DFT results

crystal  space group  method  remark  complexity factor of the electrons in HSE06  electron mass in HSE06, in the lightest direction [mₑ]  electron mass in HSE06, in the heaviest direction [mₑ]  least vertical distance from the electrons' band to the next, near its edge, in HSE06 [eV]  assured complexity factor of the electrons in HSE06  assured density-of-states mass of the electrons in HSE06 [mₑ]
AgAl$_{3}$As$_{2}$Se$_{2}$  No. 115  HSE06  -  0.9  0.16  0.20  0.11  0.9  0.17
AgCuZnGeTe4  I-4  HSE06  -  1  0.17  0.19  1.54  0.7  0.05
MgNiBr$_{4}$  No. 166  HSE06  without spin-orbit coupling  3.4  1.56  43.06  0.12  2.9  4.41
CuGeAsS  No. 160  HSE06  -  1.1  0.09  0.20  1.14  1  0.10
Ga2GeS  I-42d  HSE06  -  0.9  0.10  0.11  0.59  0.9  0.10